{"formula": "NiSi", "sg": "Pnma", "case": "vanadium atoms randomly occupying nickel lattice sites, starting from ferromagnetic order, with defects on 24% of nickel positions, or 12.0 out of 100 sites in the crystal", "xc": "GGA-PBEsol", "remark": "a cell changed shape, which a film might not allow", "smallest nearest-neighbour separation between vanadium atoms [angstrom]": 2.46, "closest V···Ni contact [angstrom]": 2.57, "closest V···Si contact [angstrom]": 2.31, "smallest nearest-neighbour separation between nickel atoms [angstrom]": 2.50, "closest Ni···Si contact [angstrom]": 2.22, "smallest nearest-neighbour separation between silicon atoms [angstrom]": 2.40}